With r2SCAN, we obtain for BCuF$_5$ (C2/c) a CBM effective mass of 18.00 mₑ.